[r2SCAN+DMFT at 600 K with no U on the anions and a fixed double counting] Mn3 Sb1 [Cmcm], double counting: fixed, bands: r2scan, kelvin: 600: relative resistivity variation (assumed scattering rate 1/τ → 0.1/τ) = 0.00 %, thermoelectric power factor S²σ of the paramagnetic phase at 600 K from DMFT = 0.2 μW/(cm K²), electronic thermal conductivity κe in the paramagnetic state at 600 K from DMFT = 6.1 W m⁻¹ K⁻¹
[r2SCAN+DMFT at 600 K with a fixed double counting] Fe4 Mn3 Si3 V2 [Imm2], double counting: fixed, bands: r2scan, kelvin: 600: relative resistivity variation (assumed scattering rate 1/τ → 0.1/τ) = 13 %, thermoelectric power factor S²σ of the paramagnetic phase at 600 K from DMFT = 8.9 μW/(cm K²), electronic thermal conductivity κe in the paramagnetic state at 600 K from DMFT = 2.3 W m⁻¹ K⁻¹
[r2SCAN+DMFT at 600 K with a fixed double counting] Fe1 Li1 Mn1 N4 Si1 [I-4], double counting: fixed, bands: r2scan, kelvin: 600: relative resistivity variation (assumed scattering rate 1/τ → 0.1/τ) = 7 %, electronic thermal conductivity κe in the paramagnetic state at 600 K from DMFT = 5.6 W m⁻¹ K⁻¹
[r2SCAN+DMFT at 600 K with a fixed double counting] Co1 Pt1 [Pmma], double counting: fixed, bands: r2scan, kelvin: 600: relative resistivity variation (assumed scattering rate 1/τ → 0.1/τ) = 19 %, electronic thermal conductivity κe in the paramagnetic state at 600 K from DMFT = 30.6 W m⁻¹ K⁻¹
[r2SCAN+DMFT at 600 K] BaSrCrMoO6 [F-43m], double counting: following, bands: r2scan, kelvin: 600: relative resistivity variation (assumed scattering rate 1/τ → 0.1/τ) = 16 %, thermoelectric power factor S²σ of the paramagnetic phase at 600 K from DMFT = 1.9 μW/(cm K²), electronic thermal conductivity κe in the paramagnetic state at 600 K from DMFT = 1.8 W m⁻¹ K⁻¹
[r2SCAN+DMFT at 600 K] Ni4 O5 [I4/m], double counting: following, bands: r2scan, kelvin: 600: relative resistivity variation (assumed scattering rate 1/τ → 0.1/τ) = 7 %, electronic thermal conductivity κe in the paramagnetic state at 600 K from DMFT = 4.9 W m⁻¹ K⁻¹
[r2SCAN+DMFT at 600 K with a fixed double counting] hexagonal Fe3Sn, double counting: fixed, bands: r2scan, kelvin: 600: relative resistivity variation (assumed scattering rate 1/τ → 0.1/τ) = 5 %, thermoelectric power factor S²σ of the paramagnetic phase at 600 K from DMFT = 0.5 μW/(cm K²), electronic thermal conductivity κe in the paramagnetic state at 600 K from DMFT = 10.1 W m⁻¹ K⁻¹
[r2SCAN+DMFT at 600 K with a fixed double counting] MnZn3 [P63/mmc], double counting: fixed, bands: r2scan, kelvin: 600: relative resistivity variation (assumed scattering rate 1/τ → 0.1/τ) = 1 %, thermoelectric power factor S²σ of the paramagnetic phase at 600 K from DMFT = 0.0 μW/(cm K²), electronic thermal conductivity κe in the paramagnetic state at 600 K from DMFT = 7.7 W m⁻¹ K⁻¹